TaN in P-6m2, WC-type crystal, [2-1-10] compressive loading, cell otherwise free to relax by DFT (r2SCAN) (remark: past the first instability in r2SCAN) → elastic strain energy per atom under a compressive strain of 22% 1781.3 meV/atom, elastic strain energy per atom under a compressive strain of 22.8% 1961.9 meV/atom, elastic strain energy per atom under a compressive strain of 23.4% 2090.8 meV/atom, elastic strain energy per atom under a compressive strain of 24% 2216.5 meV/atom, elastic strain energy per atom under a compressive strain of 26% 2639.3 meV/atom
amorphous In-Ga-Zn oxide (In:Ga:Zn = 3:1:1), O atom (bonded to 3 In and 1 Ga; 2.86 Å from the defect) at an O vacancy holding one H (charge +1; as H on metal; the missing O was bonded to 2 In and 1 Ga; nearest metals Ga at 1.6 Å, In at 2.2 Å, In at 2.6 Å, In at 3.2 Å and In at 3.6 Å) by DFT (r2SCAN) (remark: not checked against measurements; a learned potential made the glass; without the cell's charged background, about 0.2 eV higher per unit of positive charge; with the core hole its sign may differ) → initial-state oxygen 1s core-electron binding energy minus its mean value in the film without defects -0.03 eV, defect-induced initial-state shift in the O 1s binding energy of the same atom 0.09 eV
Zn adatom on bare TiN(100) by rev-vdW-DF2 (remark: the same calculation in r2SCAN+rVV10 missed its lab check on barriers; the program warned about an electronic state) → lowest hopping diffusion barrier 0.028 eV
O interstitial in a TiN(001)/amorphous Al2O3/TiN(001) stack, interface 2, 2.0 Å from the electrode's surface plane, 8.6×10¹³ /cm² by LAK (remark: one site in one model; includes a wider rearrangement of the stack; only its sign was checked against measurements) → electron barrier shift (positive for an increase in effective work function) 0.09 eV
single gas-phase pair of neutral Al and Mn atoms, pair potential normalized to the Coulomb repulsion of the bare nuclei, lowest electronic state obtained by scalar-relativistic r2SCAN (remark: not checked against measurements) → screening function at an interatomic distance of 1 Å 0.0130, screening function at an interatomic distance of 1.1 Å 0.00899, screening function at an interatomic distance of 1.2 Å 0.00630, screening function at an interatomic distance of 1.3 Å 0.00438, screening function at an interatomic distance of 1.4 Å 0.00304, screening function at an interatomic distance of 1.5 Å 0.00207
hydroxylated (-111) surface of monoclinic ZrO2, bearing 4.5 bridging OH groups per square nanometre, reaction O-H* + SiH2(NEt2)2 → O-SiH2(NEt2)* + HNEt2 (first ligand exchange), in-plane supercell area 1.33 nm² by HSE06-D3(BJ)//r2SCAN+rVV10 (remark: r2SCAN+rVV10 missed its lab check on barriers; a higher saddle may lie on the way) → activation barrier relative to the adsorbed state 0.44 eV, ΔE‡ measured from the infinitely separated reactants -1.89 eV, overall activation energy, largest rise from any state to a later one, with desorption included 1.50 eV
gas-phase reaction ZrCl3(OAc) → ZrCl3 + OAc by r2SCAN-D4//PBE0-D3(BJ) (remark: not checked against measurements) → bond dissociation energy at 298 K (as an enthalpy) 485.9 kJ mol⁻¹
F on O's site in amorphous In2O3, at an O site originally bonded to In at 2.12 Å, In at 2.15 Å, In at 2.17 Å, In at 2.47 Å by DD-PBE0 (remark: a learned potential made the glass; not checked against measurements; one site in one model) → O vacancy filling energy relative to ½F2 (q = 0 empty, q = +1 filled, E_F at the CBM, negative if exothermic) -4.43 eV, O vacancy filling energy relative to ½F2 (q = +2 empty, q = +1 filled, E_F at the CBM, negative if exothermic) -4.19 eV
gas-phase dissociative ionization e⁻ + RuMe3 → RuMe2⁺ + CH3 + 2 e⁻ by CCSD(T)//ωB97X-D3(BJ) (remark: not checked against measurements) → 0 K thermochemical threshold energy 9.80 eV
α-cristobalite SiO2(101) with 4.9 single silanols per nm², N atom (in C8H12HfNO2; bonded to 2 C and Hf) of the adsorbed product of the step O-Hf(C5H5)(NMe2)2* + HCOOH → O-Hf(C5H5)(NMe2)(O2CH)* + HNMe2 (earlier: HfCp(NMe2)3 binds at O-H and loses NMe2 as HNMe2), coverage 0.61 per nm² by PBEsol ΔSCF on r2SCAN+rVV10 geometries (remark: its lab check passed, but had no case like this; the product may have lower forms) → N 1s core-level binding energy (CLBE, from the surface's pre-adsorption vacuum level, aligned to one measured peak) 403.35 eV
HCl attack on a Ga(OH)2(H2O)-NH2 cluster representing GaN with Ga–N bond rupture in aqueous medium, 3 more waters included explicitly, 1 mol dm⁻³ etchant with its components already associated, metal first takes up the new ligand by PBE0-D3(BJ)/SMD//B3LYP-D4 (remark: this method missed its lab check; the change with temperature is unreliable; the metal has fewer neighbors than in many solids, so may react far more easily than its film; the metal may hold too few waters; ωB97M-V's barriers on metals are below measured ones) → lg(k/s⁻¹) per bond from Eyring theory at 80 °C and c(preassociated etchant) = 1 mol/L 6.5
Si3N4 on polar-face Al0.25Ga0.75N, Si atom (bonded to 4 N at 1.64 to 1.82 Å; 2.0 Å from the defect's centre; 3.0 Å into the amorphous Si3N4 from the interface at the N face (000-1) of Al0.25Ga0.75N) at an N vacancy (charge -1; 2.3 Å into the amorphous Si3N4 from the interface at the N face (000-1) of Al0.25Ga0.75N) in a stack by PBEsol ΔSCF on HSE06 geometries (remark: atoms' shifts narrowly missed their lab check; one small model of the interface; includes a wider rearrangement of the stack; a bond of the stack has broken; the frozen core made Si's shifts 12% too large in test molecules) → ΔE_B(Si 2p) relative to the same atom in the defect-free system -1.56 eV, Si 2p initial-state shift referenced to the same atom without the defect -1.74 eV, core-hole screening contribution to the Si 2p shift with respect to the same atom in the absence of the defect 0.18 eV
rearranged OH-terminated amorphous Al2O3 with 3.6 OH/nm² replaced by F, reaction OH(surface) + 1/2 F2(g) → F(surface) + 1/2 O2(g) + 1/2 H2(g), 1.11 nm² slab cell by HSE06//r2SCAN+rVV10 (remark: not checked against measurements; a rebuilt layer, which a real surface needn't reach; one patch of a glass that a learned potential made) → mean ΔE_rxn from zero up to this coverage -0.84 eV
gaseous Mo(CH3O)(OH)Cl2 by ωB97M-V//ωB97X-D3(BJ) → spin multiplicity M of the ground electronic state 3
HfO2(-111) (monoclinic, hydroxylated, 2.3 terminal OH nm⁻² + 2.3 bridging OH nm⁻²), Cl atom (in Cl2HHfO; bonded to Hf, and to Hf of the surface) of the adsorbed product of the step O-HfCl3* + H2O → O-HfCl2(OH)* + HCl (earlier: HfCl4 binds at O-H and loses Cl as HCl), adsorption density 0.76 nm⁻² by r2SCAN on r2SCAN+rVV10 geometries (remark: the product may have lower forms) → Bader atomic charge q(Cl) in the electronic ground state -0.71 e, final-state partial charge on Cl from Bader analysis, including the charge of the core hole 0.03 e, change in adsorbate Bader electron population from the ground state to the core-hole state (overestimates electron transfer) 0.22
AbA BcB-stacked WSe2 bilayer at 0° twist, with +1% biaxial strain applied, stacking notation starts at the bottom, capitals mark anions by r2SCAN+rVV10 (remark: not checked against measurements) → net electron gain of the top layer from the bottom layer 1.52 ×10¹² cm⁻²
InGaZnO4 in P2/m, interstitial H next to interstitial O, Ga and Zn ordered in rows, charge 0, spin 1/2, about C1 symmetry, nucleus: O with 1 H at 0.97 Å, 1 Ga at 1.86 Å and 2 Zn at 1.97 to 2.20 Å, part of the defect, 2.23 Å from the atom with the most spin by PBEsol on HSE06 geometries (remark: this charge is never the stable one) → ¹⁷O Fermi contact term -28.6 MHz, ¹⁷O axial hyperfine parameter b with A∥ = a + 2b -27.7 MHz, ¹⁷O NQCC -4.30 MHz, atomic spin population (Voronoi partitioning) 0.150 electrons
LiPtGa2 in Fm-3m, r2SCAN structure by HSE06 + Boltzmann transport with a constant mean free path (remark: the same calculation in r2SCAN missed its lab check) → apparent carrier concentration from the magnitude of the mean Hall coefficient at 295 K 2.55 ×10²² cm⁻³, ratio of Hall mobility to mean free path (in nm) at 295 K 2.25 cm² V⁻¹ s⁻¹
reactant complex of the gas-phase abstraction Ru(cymene)(tmm) + CH3 → Ru(cyclo[C(C(CH3)2)CHCHC(CH3)CHCH])(tmm) + CH4, doublet; cymene: p-cymene, tmm: trimethylenemethane by r2SCAN-D4//ωB97X-D3(BJ) (remark: not checked against measurements) → enthalpy minus the summed enthalpies of the isolated reactants, all at 298 K -2.6 kJ mol⁻¹
adsorbate-free Mo(110), C atom (in CH3Al; bonded to 3 H and Al) of the adsorbed product of the step AlMe2* → AlMe* + Me* (earlier: AlMe3 monomer dissociates at its bond to Me), adsorption density 0.89 nm⁻² by PBEsol ΔSCF on r2SCAN+rVV10 geometries (remark: its lab check passed, but had no case like this; the product may have lower forms; a charge-transfer final state, so the main line may lie higher) → C 1s XPS peak position on a Fermi-referenced binding-energy scale calibrated with one measured line 283.65 eV
amorphous InZnO_x (In/Zn = 1/1), H atom (neighbours Zn at 1.79 Å (which has 3 O), In at 1.98 Å (5 O), In at 2.02 Å (5 O); nearest O at 2.46 and 2.47 Å; H at 2.19 Å) at an O vacancy holding two H (charge 0; as two H on metals; the missing O was bonded to 3 In and 1 Zn; nearest metals Zn at 1.9 Å, In at 2.1 Å, In at 2.2 Å, In at 2.7 Å and Zn at 3.2 Å) by HSE06 on r2SCAN geometries (remark: such values missed their lab check, which had only other elements; a learned potential made the glass; the sign means little, as η is near 1) → nuclear quadrupole coupling constant C_Q of ²H 0.041 MHz, asymmetry parameter η of the electric field gradient tensor 0.93
gas-phase reaction IrHF5 → IrF4 + HF by ωB97M(2)//PBE0-D3(BJ) (remark: not checked against measurements; a lower saddle may have been missed) → ΔH‡_298K for a single step 76.6 kJ mol⁻¹
ZrO2 in the tetragonal P42/nmc structure with Al replacing 6.25% of the cations, charge-balanced by vacancies on 1.56% of the O sites, in-plane lattice fixed to the polar phase's (001) plane at +1% biaxial strain, most stable orientation of this phase, one Zr30Al2O63 special quasirandom structure by HSE06 on r2SCAN+rVV10 geometries (remark: the same calculation in r2SCAN+rVV10 missed its lab check; the tetragonal cell is distorted, and is tetragonal only on average) → energy difference from the polar Pca2_1 film, E − E_film(Pca2_1) -1.6 meV per formula unit
MoCl* + * → Mo* + Cl* on Si-terminated Mo5Si3(110), with * a surface site by r2SCAN+rVV10//rev-vdW-DF2 (remark: this method puts whole depositions too far uphill) → surface reaction energy ΔE, each adsorbate in its own cell 0.63 eV